Computed values

DFT-r2SCAN predicts that PdAl4Si (space group I41/amd) has an intrinsic resistivity at 300 K of 23.6 μΩ-cm.
DFT-r2SCAN predicts that HfIrAu2 (space group P4/mmm, No. 123) has an intrinsic resistivity at 300 K of 36.4 μΩ-cm.
DFT-r2SCAN predicts that NbRh2Pd (space group P4/mmm, No. 123) has an intrinsic resistivity at 300 K of 19.7 μΩ-cm.
DFT-r2SCAN gives SrCu2Al3 (space group P6/mmm, No. 191) an intrinsic resistivity at 300 K of 10.0 μΩ-cm.
DFT-r2SCAN predicts that SrYRu2Si2 (space group P4mm, No. 99) (cell parameters taken from LaYRu2Si2) has an intrinsic resistivity at 300 K of 75.0 μΩ-cm.
DFT-r2SCAN gives Zr6CuAg (space group Pm-3) an intrinsic resistivity at 300 K of 88.4 μΩ-cm.
DFT-r2SCAN predicts that ordered Hf0.5Ti0.5B2 (space group P6/mmm, No. 191) (m/n superlattice, m = 2, n = 2) has an intrinsic resistivity at 300 K of 6.5 μΩ-cm.
DFT-r2SCAN gives IrRu2 (space group Immm, No. 71) an intrinsic resistivity at 300 K of 8.4 μΩ-cm.
DFT-r2SCAN predicts that LaAu (space group Cmcm, No. 63) has an intrinsic resistivity at 300 K of 23.8 μΩ-cm.
DFT-r2SCAN gives Ca2Pt3Cu (space group R-3m, No. 166) an intrinsic resistivity at 300 K of 18.9 μΩ-cm.
DFT-PBEsol gives MgZrPtAg (space group F-43m, No. 216) an intrinsic resistivity at 300 K of 44.5 μΩ-cm.
DFT-PBEsol gives HfTa2V3N6 (space group P-6m2, No. 187) an intrinsic resistivity at 300 K of 29.3 μΩ-cm.
DFT-r2SCAN predicts that Ta2WAl3 (space group R-3m, No. 166) has an intrinsic resistivity at 300 K of 71.4 μΩ-cm.
DFT-r2SCAN predicts that V2CSn (space group P63/mmc, No. 194) (cell parameters taken from V2CGe) has an intrinsic resistivity at 300 K of 24.5 μΩ-cm.
DFT-r2SCAN predicts that Hf3Ru2Cu (space group P4/mmm, No. 123) (remark: doubtful) has an intrinsic resistivity at 300 K of 28.2 μΩ-cm.
DFT-r2SCAN gives WV2C3 (space group Cm, No. 8) (remark: doubtful) an intrinsic resistivity at 300 K of 91.6 μΩ-cm.
DFT-PBEsol predicts that TiIrPt (space group P63/mmc, No. 194) has an intrinsic resistivity at 300 K of 37.1 μΩ-cm.
DFT-r2SCAN gives MgScIrCu (space group F-43m, No. 216) an intrinsic resistivity at 300 K of 13.5 μΩ-cm.
DFT-PBEsol gives VSiSb (space group P4/nmm, No. 129) (cell parameters taken from NbSiSb) (remark: doubtful) an intrinsic resistivity at 300 K of 38.1 μΩ-cm.
DFT-PBEsol gives NbRu3RhAl3 (space group Amm2) an intrinsic resistivity at 300 K of 13.2 μΩ-cm.
DFT-r2SCAN gives TiNb2TaC4 (space group Pmm2, No. 25) an intrinsic resistivity at 300 K of 24.1 μΩ-cm.
DFT-r2SCAN gives ordered Hf0.5Ti0.5Ge0.5Si1.5 (space group C2, No. 5) an intrinsic resistivity at 300 K of 13.2 μΩ-cm.
DFT-PBEsol gives YPd2B2C (space group I4/mmm, No. 139) an intrinsic resistivity at 300 K of 53.6 μΩ-cm.
DFT-r2SCAN predicts that Zr2InZn (space group P4/mmm, No. 123) has an intrinsic resistivity at 300 K of 56.9 μΩ-cm.
DFT-PBEsol predicts that SrPtGa (space group P-6m2) has an intrinsic resistivity at 300 K of 23.3 μΩ-cm.
DFT-PBEsol predicts that InAu5Al (space group P4/mmm, No. 123) has an intrinsic resistivity at 300 K of 10.6 μΩ-cm.
DFT-PBEsol predicts that RuPdNi2Ge2 (space group P4mm, No. 99) has an intrinsic resistivity at 300 K of 65.7 μΩ-cm.
DFT-r2SCAN predicts that CoSi2 (space group Cmce) has an intrinsic resistivity at 300 K of 8.6 μΩ-cm. When CoSi2 (Fm-3m) is measured, the resistivity is 15 μΩ cm (single crystal, 298 K, high residual resistivity from defects).
DFT-PBEsol gives CoSn2 (space group I4/mcm) an intrinsic resistivity at 300 K of 13.2 μΩ-cm.
DFT-r2SCAN gives CaNb2Ir2 (space group I4/mmm, No. 139) an intrinsic resistivity at 300 K of 19.0 μΩ-cm.
DFT-PBEsol gives Ti3MgN2 (space group P63/mmc) an intrinsic resistivity at 300 K of 38.0 μΩ-cm.
DFT-PBEsol gives Pt2Cu (space group C2/c, No. 15) (cell parameters taken from Al2Cu) an intrinsic resistivity at 300 K of 25.4 μΩ-cm.